When SbAt3 (R-3) is calculated with DFT (LDA), the mean electron effective mass is 0.26 electron masses.
When a (10-10) slab of rhombohedral CaLa2ZrO6 (R-3) (3.4-Å-thick slab) is calculated with DFT-HSE06, the surface energy is 0.8 J/m².
When the point defect Vac_Pd^{0} (site 5 of 7) in orthorhombic PtPd14Bi (Amm2) (supercell of 32 atoms) is calculated with DFT-r2SCAN, the density of states within about 0.4 eV of the Fermi level is 1.412 states/eV per atom.
We ran r2SCAN+D3(BJ) on the point defect Bi_Se (site 1 of 3) in orthorhombic TaW3Se6Te2 (Pmm2) (x_Bi = 8.33%) and found that its density of states within about 0.4 eV of the Fermi level is 0.410 states/eV per atom.
When the point defect Zr_La in orthorhombic lanthanum ferrite (Pnma) (1/8 substitution) is calculated with optB88-vdW, the density of states within about 0.4 eV of the Fermi level is 0.622 states/eV per atom, the spin polarisation near the Fermi level is -53.42 %, the net spin moment of the cell is 30.42 μB and the largest spin moment on one atom is 3.407 μB.
We ran DFT-PBEsol on the point defect Al_Si in tetragonal La2Ru2GeSi (P4mm) (1/4 substitution) and found that its substitution energy is 1.1 eV.
When the point defect Ta_Zn^{0} (next to 12 Zn) in cubic TaZn7 (Fm-3m) (supercell of 32 atoms) is calculated with DFT-PBEsol, the density of states within about 0.4 eV of the Fermi level is 0.311 states/eV per atom.
We ran DFT-HSE06 on the (010) surface of Nb2Ni2GeSi (Pmc21) (14.2 Å film) (remark: doubtful: it includes the strain energy of another functional's geometry) and found that its surface energy is 2.6 J/m².
When a (001) slab of orthorhombic Co4Ni (Immm) (6.1-Å-thick slab) is calculated with DFT-PBEsol, the density of states within about 0.2 eV of the Fermi level is 1.119 states/eV per atom, the spin polarisation near the Fermi level is -71.84 % and the largest spin moment on one atom is 1.854 μB.
We ran DFT-PBEsol on tetragonal Ca3PBr2Cl (P4/mmm) and found that its mean electron effective mass is 0.38 electron masses.
We ran DFT-r2SCAN on the point defect Ga_Si in orthorhombic Zn2SiO5 (Imm2) (1/4 substitution) and found that its calculated widest gap near the Fermi level is 2.728 eV and its calculated gap between filled and empty levels is 0.000 eV.
We ran PET-OMAD-S (machine-learned potential) on HfTiS2Se2 (Pm) (remark: doubtful: it includes the strain energy of another functional's geometry) and found that its formation energy is -1.3 eV per atom.
When orthorhombic ScPO4 (scandium phosphate) (Cmcm) is calculated with DFT-r2SCAN, the lattice constant a is 5.295 Å, the lattice constant b is 8.002 Å, the lattice constant c is 6.687 Å, the density is 3.280 g/cm³, the mean distance to the nearest neighbour is 1.616 Å and the mean distance from P to its 4 nearest neighbours is 1.537 Å. Experimentally, ScPO4 (tetragonal, I41/amd) has a density of 3.7 g/cm³.
When the point defect Sn_As in triclinic Ba2MnAs2O8 (P-1) (1/4 substitution) is calculated with DFT-HSE06, the calculated widest gap near the Fermi level is 2.381 eV, the calculated gap between filled and empty levels is 2.381 eV, the net spin moment of the cell is 9 μB and the largest spin moment on one atom is 4.286 μB.
We ran LDA+SOC on tetragonal MgLa2Zn4Si3 (P-4m2) and found that its density of states within about 0.4 eV of the Fermi level is 0.354 states/eV per atom.
When a (100) slab of tetragonal Au2Cu2SnSb (I4mm) (8.3-Å-thick slab) is calculated with r2SCAN+D3(BJ)-ATM+SOC (remark: doubtful), the density of states within about 0.2 eV of the Fermi level is 0.335 states/eV per atom.
When a (010) slab of orthorhombic Cd4ZnS4Se (Imm2) (8.1-Å-thick slab) is calculated with DFT-PBEsol, the calculated smallest direct gap is 1.545 eV.
When Zr substituting for Se in SrSeO3 (Pnma) (1 in 8) is calculated with DFT-HSE06, the lattice constant a is 12.86 Å, the lattice constant b is 5.587 Å, the lattice constant c is 4.393 Å, the mean distance from the doped site to its 3 nearest neighbours is 1.927 Å and the change in volume per atom is 1.678 %.
We ran MVS on a (10-10) slab of trigonal Sr2LaTe3 (P-3m1) (11.9-Å-thick slab) and found that its work function is 3.3 eV.
When a neutral As vacancy (site 2 of 3) in Ga2Al4As3Sb3 (Pm) (24-atom cell) is calculated with DFT-HSE06 (remark: doubtful), the net spin moment of the cell is 0.000 μB and the largest spin moment on one atom is 0.000 μB.
We ran DFT-HSE06 on the (100) surface of KH2MnPO5 (Pmn21) (11.3 Å film) (remark: not the ground state) and found that its calculated band gap is 4.4 eV.
When Ga4Al2PSb5 (R3) is calculated with WC (remark: doubtful: it includes the strain energy of another functional's geometry), the formation energy is -0.1 eV per atom.
When CoRhAs2P2 (Pc) is calculated with DFT-HSE06, the volume is 15 Å³ per atom.
When a (100) slab of tetragonal SrAg2Te2 (I4/mmm) (6.3-Å-thick slab) is calculated with DFT-r2SCAN, the surface energy is 0.7 J/m².